{"formula": "LuCuSi(0001) slab", "sg": "P6_3/mmc, hexagonal", "case": "outermost layer a half-occupied layer of Lu, subsurface CuSi", "xc": "DFT (r2SCAN)", "shift of the outer Lu atoms toward the vacuum, relative to the slab midplane [Å]": -0.31}
{"formula": "PtGa(110) slab", "sg": "P2_13, cubic", "case": "outermost layer Ga, subsurface PtGa", "xc": "DFT (r2SCAN)", "shift of the outer Ga atoms toward the vacuum, relative to the slab midplane [Å]": -0.11}